SrZnOTe (P63mc), (11-20) surface, 6.2 Å film by DFT (r2SCAN) => surface energy 0.5 J m-2
Fe9PtPd2(0001) surface (P-3m1), 12.7 Å film by DFT (r2SCAN) (remark: doubtful: it includes the strain energy of another functional's geometry) => surface energy 2.0 J m-2
Ba2Ag2Sn(010) surface (C2/c), 6.3 Å film by DFT (r2SCAN) => surface energy 0.7 J m-2
delafossite RhPdO2(10-10) surface, 3.5 Å film by DFT (r2SCAN) => surface energy 1.5 J m-2
In4P3As(11-20) surface (P3m1), 8.4 Å film by r²SCAN+D3(BJ)-ATM => surface energy 0.7 J m-2
BaSn2Te3(110) surface (Pmc21), 4.1 Å film by PET-MAD-S 1.6 (machine-learned potential) => surface energy 0.2 J m-2
Ti2TaMo3(11-20) surface (P3m1), 4.5 Å film by SevenNet-l3i5 (machine-learned potential) => surface energy 1.9 J m-2
Ag5F3Br2 (C2/m), (100) surface, 20.6 Å film by SevenNet-l3i5 (machine-learned potential) => surface energy 0.2 J m-2
Sc2Hf2Co3(0001) surface (R-3m), 14.0 Å film by DFT (PBEsol) => surface energy 1.6 J m-2
tin sesquiselenide (Sn2Se3) (Pnma), (001) facet, 7.1 Å film by DFT (PBEsol) => surface energy 0.1 J m-2
Pt2Au3Ag2(100) surface (C2/m), 9.5 Å film by MACE-MPA-0 (machine-learned potential) => surface energy 1.1 J m-2
dibismuth triselenide (Bi2Se3) (P21/m), (100) facet, 21.7 Å film by mBEEF (remark: doubtful: it includes the strain energy of another functional's geometry) => surface energy 0.1 J m-2